In experiments on PuPt2 (Fd-3m), the formation enthalpy is -190 kJ/mol, or -0.656 eV/atom (298 K, Knudsen effusion mass spectrometry). PuPt2 (Fd-3m) was studied in DFT-LDA, where its formation energy equals -0.87 eV per atom.

Within MACE-MPA-0 (machine-learned potential), CoCuAl (Imma) is found to have a formation energy of 0.06 eV per atom.

In experiments on SiS2 (Ibam), the formation enthalpy is -250.6 kJ/mol (298 K). SiS2 (I4/mcm) was studied in SCAN+rVV10, where its formation energy equals -0.80 eV per atom.

Within r2SCAN meta-GGA, Mg2Hf2Zr (I4/mmm) is found to have a formation energy of 0.03 eV per atom.

RuPtAg2Al4 (P4mm) was studied in vdW-DF-cx (remark: doubtful: it includes the strain energy of another functional's geometry), where its formation energy equals -0.43 eV per atom.

Within DFT-LDA, LaHg2Cd (Fm-3m) is found to have a formation energy of -0.56 eV per atom.

Within rSCAN, Ni2AuIn (P4/mmm) (remark: doubtful: it includes the strain energy of another functional's geometry) is found to have a formation energy of -0.10 eV per atom.

Within DFT (PBEsol), VWB2 (Amm2) is found to have a formation energy of -0.71 eV per atom.

Sc3RhNi2Ge3 (Amm2) was studied in SevenNet-l3i5 (machine-learned potential), where its formation energy equals -0.87 eV per atom.

Within DFT-LDA, CaLaGaGe (Amm2) (remark: doubtful: it includes the strain energy of another functional's geometry) is found to have a formation energy of -0.70 eV per atom.

Within DFT-LDA, Te3Se4 (C2/m) is found to have a formation energy of 0.08 eV per atom.

Within DFT (PBEsol), HgZn4Te5 (R3m) is found to have a formation energy of -0.33 eV per atom.

Within r²SCAN+rVV10, Nb3TeBr7 (P3m1) (remark: doubtful: it includes the strain energy of another functional's geometry) is found to have a formation energy of -1.27 eV per atom.

BaAuAg (C2/m) was studied in r2SCAN meta-GGA (remark: doubtful: it includes the strain energy of another functional's geometry), where its formation energy equals -0.57 eV per atom.

V5S4Se6 (P3m1) was studied in PET-OMat-S (machine-learned potential) (remark: doubtful: it includes the strain energy of another functional's geometry), where its formation energy equals -0.75 eV per atom.

When FeSiO3 (phase not stated) is measured, the formation enthalpy is -276 kcal/mol (298 K). Within r²SCAN+rVV10, FeSiO3 (Pmma) is found to have a formation energy of -2.29 eV per atom.

Within DFT (PBEsol), Ir3Sn4 (R-3m) is found to have a formation energy of -0.24 eV per atom.

CoIr5Si3 (I-4m2) was studied in HSE06 hybrid DFT (remark: doubtful), where its formation energy equals -0.54 eV per atom.

WCo5PtAl (Amm2) was studied in DFT (PBEsol), where its formation energy equals -0.18 eV per atom.

Na2SnH5F (I4mm) was studied in r2SCAN meta-GGA, where its formation energy equals -0.43 eV per atom.

Within OFR2, TaNbInC (P-3m1) is found to have a formation energy of -0.50 eV per atom.

C7H9N (Fdd2) was studied in DFT-LDA (remark: doubtful: it includes the strain energy of another functional's geometry), where its formation energy equals -0.12 eV per atom.

Fe5Ga (C2/m) (spins ferromagnetic) was studied in MS0 (remark: doubtful: it includes the strain energy of another functional's geometry), where its formation energy equals -0.14 eV per atom.

Ta3WC3 (R3m) was studied in MACE-MPA-0 (machine-learned potential), where its formation energy equals -0.40 eV per atom.